Simulation summary

lanthanum cobalt boride (LaCo12B6) [No. 166] / r²SCAN / mean atomic volume: 10.0 A^3/atom
RuTa2O6 [P42/mnm] / r²SCAN / mean atomic volume: 11.5 A^3/atom